DFT results

At the r²SCAN level, Li4SnSiS6 (Cm) shows a conduction-band effective mass of 0.90 m_e.

According to r²SCAN, ordered Hg0.5Zn0.5Se (P63mc) (remark: doubtful: the gap is so narrow that the bands may be inverted) has a conduction-band effective mass of 0.03 m_e.

At the r²SCAN+D3(BJ) level, LuSbCl6 (C2) shows a conduction-band effective mass of 3.33 m_e.

At the rVV10 level, Mo2Se3Te (P-6m2) (remark: doubtful) shows a conduction-band effective mass of 0.78 m_e.

According to HISS, In2Al3AsSb4 (R3m) has a conduction-band effective mass of 0.14 m_e.

At the GGA-PBEsol level, SrAuF5 (P-1) (remark: doubtful) shows a conduction-band effective mass of 2.08 m_e.

According to WC, Rb2SCl4I2 (I4/mmm) (remark: doubtful) has a conduction-band effective mass of 0.16 m_e.

At the HSE06 level, ZrSn3S7Se (P3m1) shows a conduction-band effective mass of 0.55 m_e.

At the GLLB-SC level, BaMg3S4 (P63/mmc) shows a conduction-band effective mass of 0.86 m_e.

According to GGA-PBEsol, Ca4P2ClBr (P2/m) (remark: doubtful) has a conduction-band effective mass of 0.45 m_e.

According to HSE06, SnWS2Se2 (P-6m2) has a conduction-band effective mass of 0.53 m_e.

According to r²SCAN, Ag2HfI6 (R-3) (remark: doubtful) has a conduction-band effective mass of 0.93 m_e.

According to mBEEF, NaGaIn2I6 (R-3) has a conduction-band effective mass of 1.62 m_e.

According to r²SCAN, Be2Cd2SeTe3 (Amm2) has a conduction-band effective mass of 0.18 m_e.

At the HSE06 level, NiNb2O6 (C2/m) shows a conduction-band effective mass of 1.72 m_e.

According to TASK, Pb3STeSe (C2/m) (remark: doubtful) has a conduction-band effective mass of 0.20 m_e.